Computed values

[HSEsol] Pd3Sb2 in No. 72: density of electronic states g(E) within roughly 0.2 eV on either side of the Fermi level = 0.334 states/eV per atom
[HISS+SOC] AuRhMg2(110) slab in No. 123, 9.1 Å film (remark: doubtful: it includes the strain energy of another functional's geometry): surface energy = 1.30 J m⁻²
[GGA-PBEsol] titanium trisulfide (TiS3) in No. 11, substitutional copper impurity at the titanium site (Cu(Ti)), 1 in 8 (remark: doubtful): net spin magnetisation per cell = 0.498 μB, highest spin moment of any atom = 0.087 μB
[r²SCAN] Pd2BaP2 in No. 67: density of electronic states g(E) within roughly 0.4 eV on either side of the Fermi level = 0.516 states/eV per atom